Calculated properties

| Formula | Symmetry | Case | Theory | Remark | Result |
|---|---|---|---|---|---|
| polar orthorhombic zirconia | - | In_{Zr} defect | DFT-r2SCAN | - | QTAIM charge of the In atom with the defect in the +1 charge state 2.04 e; QTAIM charge of the In atom with the defect in the -1 charge state 2.03 e |
| beta-Si3N4 | P63/m | C on N's site next to interstitial O, charge 0, spin 1/2, on the N site with 3 Si at a mean 1.74 Å, about Cs symmetry, nucleus: Si with 3 N at 1.71 to 1.74 Å and 1 C at 1.85 Å, 2.4 Å from the atom with the most spin | PBEsol on HSE06 geometries | the isotropic part lacks core polarization | ²⁹Si isotropic hyperfine coupling constant 6.25 MHz; ²⁹Si anisotropic HFCC A_aniso (A∥ = A_iso + 2A_aniso) 0.67 MHz |
| second transition state in the aqueous cleavage of the Si-O bond of Si(OH)2F-OSiH3 (a cluster model of SiO2) by acid hydrolysis with H3O⁺ | - | 1 further explicit water, etchant at 1 mol/L, associative path; at this point: Si-O breaks and H transfer | B3LYP-D4/C-PCM | a structure keeps a stray imaginary mode | Si–O(leaving group) distance 2.190 Å; abs(ν_imag) 187 cm-1 |
| In-Ga-Zn oxide (amorphous, 1:1:4 metal atomic ratio) | - | O atom (bonded to 1 In and 3 Zn; 3.25 Å from the defect) at an O vacancy holding one H (charge +1; as H on metal; the missing O was bonded to 4 Zn; nearest metals Zn at 1.9 Å, Zn at 2.1 Å, Zn at 2.4 Å, Zn at 2.8 Å and Zn at 2.9 Å) | DFT-r2SCAN | not checked against measurements; a learned potential made the glass; without the cell's charged background, about 0.2 eV higher per unit of positive charge; with the core hole its sign may differ | initial-state O 1s core-level shift (CLS) from the mean O binding energy in the defect-free film 0.15 eV; initial-state ΔBE(O 1s) vs. the same atom without the defect -0.03 eV |
| bare W(110) | - | reaction MoOCl4 → MoOCl3* + Cl* at a full inhibitor layer of acetic acid (bound by AcOH → C2H3O2* + ½ H2; 7.4 per nm²), 1.48 nm² cell | optB88-vdW//r²SCAN+rVV10 | not checked against measurements; the inhibitors move aside, over an unknown barrier; the top may be a constrained point on the way into the layer | transition-state energy referenced to the reactants at infinite separation 0.63 eV |
| bare Ru(0001) | - | C atom (bonded to 2 H and 2 C; one of 2 alike) of intact adsorbed tricarbonyl(1,3-cyclohexadiene)ruthenium, coverage 0.99 per nm² | r²SCAN ΔSCF on r²SCAN+rVV10 geometries | not checked against measurements; at best metastable, as a reacted form is lower; a charge-transfer final state, so the main line may lie higher | core-level C 1s binding-energy shift (relative to C bonded to 2 H and 2 C in gaseous Ru(chd)(CO)3, after adding the adsorbate-free surface's work function) -0.87 eV; final-state (screening) part of the C 1s shift (relative to C bonded to 2 H and 2 C in gaseous Ru(chd)(CO)3, after adding the adsorbate-free surface's work function) -1.52 eV |
| the reaction CH3CH2CH2CH2* → CH3CH2CH2CH* + H* on Ni/Si-terminated NiSi(010) (axes b < a < c) | - | - | RPBE//rev-vdW-DF2 | not checked against measurements | reaction energy relative to isolated adsorbed species, without coadsorbate interactions 0.01 eV |
| dissociation of adsorbed SiHI3 into SiHI2* and I* on Si-terminated NbSi2(10-12) | - | - | RPBE//rev-vdW-DF2 | an adsorbate has partly split; the barrier may be too low, as DFT didn't follow the whole path | barrier height from the adsorbed reactant to the transition state 0.12 eV |
| interstitial Sn in amorphous InGaZnO4 | - | Fermi level at mid-gap | DFT-r2SCAN | not checked against measurements; a learned potential made the glass | energetically favored charge state 4 e |
| gaseous Ti(NMe2)3(OCH2CF3) | - | - | PBE0-D3(BJ) | - | permanent dipole moment 2.23 D; energy of the highest occupied molecular orbital -6.16 eV; theoretical ε_LUMO − ε_HOMO 5.59 eV; zero-point correction 767.6 kJ mol⁻¹; standard molar entropy at 298 K 650 J/(mol K); harmonic wavenumber of the strongest infrared band 2975 cm-1 |
| C5H10NO4⁺ in water | - | singlet, protonated at amine N and carboxyl O ×2; ligand, in any protonation state: L-glutamate | B3LYP-D4/C-PCM with 12 explicit outer waters | - | mean number of hydrogen bonds accepted from the solute by outer-shell water molecules 4; average hydrogen-bond number ⟨NHB⟩ (donor: outer waters, acceptor: solute) 3.3 |
| interstitial H near the a-ZrO2/a-Al2O3 interface | - | 2.7 Å into the amorphous Al2O3 from interface 1, bonded to 1 O at charge +1, bonded to 1 Al at charge -1 | DFT-r2SCAN | one site in one model; shallow levels aren't counted | stable defect charge at EF − EV = 0, with EV that of a-ZrO2 1 e; q at EF = E_CBM of amorphous ZrO2 -1 e |
| otherwise H-covered 4H-SiC(11-20) | - | reaction SiHCl3(g) → SiHCl2* + Cl* (dissociative adsorption; SiHCl2 goes to the C atom and Cl to the Si atom) at two bonded surface atoms (bare Si and bare C), 1.07 nm² cell | transition-state theory on ωB97M-V//r²SCAN+rVV10 | r2SCAN+rVV10 missed its lab check on barriers | log₁₀ of the rate of crossing the barrier from the gas, per free site, in s⁻¹, at p = 1 Torr and T = 1100 °C 2.7; log₁₀ of the rate of crossing the barrier from the gas, per free site, in s⁻¹, at p = 1 Torr and T = 1350 °C 2.5; log₁₀ of the rate of crossing the barrier from the gas, per free site, in s⁻¹, at p = 1 Torr and T = 1600 °C 2.4; base-10 logarithm of the rate constant (s⁻¹) at 1100 °C, with the adsorbed state as the initial state 11.3; base-10 logarithm of the rate constant (s⁻¹) at 1350 °C, with the adsorbed state as the initial state 11.4; base-10 logarithm of the rate constant (s⁻¹) at 1600 °C, with the adsorbed state as the initial state 11.4 |
| Ba4Zr3O10 in the Ruddlesden-Popper structure | - | stress-free, space group Cmce, the ideal Ruddlesden-Popper cell's axes a ≤ b, single domain at 0 K and fixed strain | DFT-PBEsol | its symmetry isn't settled | minimum principal static relative permittivity 30.0; second-largest eigenvalue of the total (electronic + ionic) dielectric tensor 48.1; largest principal zero-frequency dielectric constant 57.4 |
| clean Si(111)-2×2 with adatoms | - | band of the antisymmetric deformation of SnH3 bonded to Si (2 modes per cell) at the reacting site after the step SnH4(g) → SnH3* + H* (at an adatom and the nearest rest atom (bare Si and bare Si)), 1.5 nm² cell | r²SCAN+rVV10 | not checked against measurements; this method's intensities are noisy on Si and Ge, and weak ones by twofold or more; the product may have lower forms | integrated IR absorption intensity per cell, polarised along the surface normal 0.1 km/mol |
| elementary reaction TaCl2* + H* → TaCl* + HCl* on ε-TaN(10-11) with N termination | - | - | r²SCAN+rVV10//rev-vdW-DF2 | the same calculation in rev-vdW-DF2 missed its lab check; freeing the products takes more than this barrier; probably too high; only an estimate, as no saddle converged; a reactant or product has no intact minimum | reaction barrier referenced to the separately adsorbed reactants 3.17 eV |
| gas-phase reaction Ti(C5Me5)(OMe)3 + H2O → Ti(C5Me5)(OH)(OMe)2 + MeOH | - | - | r²SCAN-D4//PBE0-D3(BJ) | not checked against measurements; the saddle lies below the separated products; the barrier from the reactants' complex may be much higher | enthalpy of activation, ΔH‡, at T = 298 K for a single step, with separated reactants as the zero of enthalpy 5.6 kJ mol⁻¹ |
| amorphous In-Ga-Zn oxide (In:Ga:Zn = 5:1:6) | - | O atom (bonded to 2 In and 2 Zn at 1.94 to 2.20 Å), defect-free, quenched sample 2 | HSE06 on r²SCAN geometries | such values missed their lab check; a learned potential made the glass | ¹⁷O C_Q -1.38 MHz |
| neutral Mg atom interacting with a neutral Si atom in vacuum | - | lowest electronic state found, relative to the separate atoms | scalar-relativistic r²SCAN | not checked against measurements | interaction potential at an internuclear distance of 0.35 Å 1110.6 eV; interaction potential at an internuclear distance of 0.4 Å 811.2 eV; interaction potential at an internuclear distance of 0.45 Å 619.4 eV; interaction potential at an internuclear distance of 0.5 Å 490.3 eV; interaction potential at an internuclear distance of 0.6 Å 288.4 eV; interaction potential at an internuclear distance of 0.7 Å 169.0 eV |
| adsorbed RuO4 on bare amorphous InGaZnO4 | - | coverage 0.86 per nm², intact | HSE06-D3//r²SCAN+rVV10 | not checked against measurements; one small patch, and a learned potential made the glass | adsorption energy (negative if bound) -0.77 eV |
| isolated Co adatom on one Mo layer pseudomorphic with Ta(110) | - | - | r²SCAN+rVV10 | not checked against measurements; the added element's arrangement is assumed | hopping diffusion barrier E_hop along the lowest-barrier direction 0.418 eV; adatom–substrate atom exchange barrier 0.896 eV |
| Mo segregant at the coincidence interface between Rh(111) and β-Si3N4(0001) | - | one solute atom per 1.56 nm², matched at 25:3 surface cells, rotated by 30°, Si3N4 strained by 2% and 2% | RPBE | the same calculation in r2SCAN missed its lab check; an idealized interface, with no sites tried inside the Si3N4; includes a transfer of charge that parted faces wouldn't have | Rice-Wang ΔW_sep per solute, solute retained on the cleaved Si3N4 surface (< 0 embrittling) 2.46 eV |
| an isolated pair of neutral Cu and Sr atoms | - | lowest electronic state found, positive if the Sr end is positive | scalar-relativistic r²SCAN | - | dipole moment function μ(R) at R = 1.2 Å 6.09 D; dipole moment function μ(R) at R = 1.3 Å 6.18 D; dipole moment function μ(R) at R = 1.4 Å 6.22 D; dipole moment function μ(R) at R = 1.5 Å 6.27 D; dipole moment function μ(R) at R = 1.6 Å 6.35 D; dipole moment function μ(R) at R = 1.8 Å 1.37 D |
| the first transition state in the aqueous cleavage of the Si-O bond of Si(OH)F2-OSiH3 (a cluster model of SiO2) by HF | - | 3 further explicit waters, etchant at 1 mol/L, associative path; at this point: Si-F forms and 2 H transfers | ωB97M-V/SMD//B3LYP-D4 | - | Si-O Wiberg bond order (bond to the leaving group) 0.76; IAO atomic charge at the Si centre 2.03 e; IAO charge on the leaving O -1.01 e; Si-F Wiberg bond order (forming bond) 0.18 |
| non-crystalline SiO2 with 4.1 surface OH groups per square nanometer | - | MoO2Cl2 adsorbed on a full inhibitor layer of trimethoxy(propyl)silane (bound by Si(nPr)(OMe)3 + H* → SiC5H13O2* + CH4O; 2.8 per nm²), less one molecule per cell,, 1.45 nm² cell | transition-state theory on r²SCAN+rVV10 | not checked against measurements; one patch of a glass that a learned potential made; the slab has a lower form; with estimated vibrations | Arrhenius Ea for molecular desorption at 400 °C 0.83 eV; log10 of the prefactor of molecular desorption in s⁻¹ at 400 °C 17.6; 250 °C rate constant for desorption as the intact molecule, as log10(k/s⁻¹) 9.6; 400 °C rate constant for desorption as the intact molecule, as log10(k/s⁻¹) 11.4; 550 °C rate constant for desorption as the intact molecule, as log10(k/s⁻¹) 12.5 |
| clean (100)-oriented TiN surface | - | reaction Mo(PhEt)2 → C16H19Mo* + H* (by C-H scission, on the surface's metal atoms; Mo(PhEt)2 = bis(ethylbenzene)molybdenum) at a full inhibitor layer of trimethoxy(propyl)silane (bound by Si(nPr)(OMe)3 → SiC5H13O2* + CH3O*; 1.7 per nm²), 1.78 nm² cell, gas at 10 Pa | transition-state theory on optB88-vdW//r²SCAN+rVV10 | not checked against measurements; an unconfirmed saddle; with estimated vibrations | lg(k/s⁻¹) for the reaction starting from the adsorbed state, 250 °C -7.0 |
| pristine monoclinic HfO2(001) | - | etch step *HfCl + HCl(g) → *HfCl-Cl + H (on 1 O) (HCl splitting its H-Cl bond; once the site has reacted with 1 HCl), 1.06 nm² cell | rev-vdW-DF2//r²SCAN+rVV10 | not checked against measurements; other bonds change too; the surface is metastable, as it has a lower form | reaction energy of the same dissociation from separated reactants to the lowest-energy product found (bonding may differ from the equation) -1.21 eV |
| Mn substituting for Ru at the Σ5 (310)[001] symmetric tilt grain boundary in CsCl-type RuAl | - | 1.18 solute atoms per nm² | LDA + Landauer transport | the same calculation in r2SCAN missed its lab check on pure metals' clean boundaries; what a magnetic solute adds depends strongly on the functional; may not be converged | AR_↑ 4.18 fΩ m²; specific resistance of the spin-down channel 4.15 fΩ m² |
| Mo(110)-(2×1)-O (θ = 1/2, 3-fold hollow sites) | - | N atom (bonded to O and N, and to 2 Mo of the surface) of intact adsorbed N2O, coverage 0.89 per nm² | PBEsol ΔSCF on r²SCAN+rVV10 geometries | not checked against measurements; at best metastable, as a reacted form is lower | core-level N 1s binding-energy shift (relative to N bonded to N and O in gaseous N2O, after adding the adsorbate-free surface's work function) -6.55 eV |
| rutile TiO2 | - | (101) film strained 50% of the way to the lattice of RhO2, space group P21/c | DFT-PBEsol | not checked against measurements | theoretical energy band gap 1.87 eV |
| H interstitial in 2:1:1 (In:Ga:Zn) amorphous In-Ga-Zn oxide | - | 171-atom sample no. 7 | DD-PBE0 | a learned potential made the glass; the activation energy is too high, to judge by measurements | Em (long-range, from the deepest site), q = +1 1.26 eV |
| HZO | Cmmm | B_{Zr} defect | DD-RSH-CAM | a further charge may be stable; this method missed its lab check | maximum stable charge state, q_max 3 e; lower end of the stable charge-state range -1 e |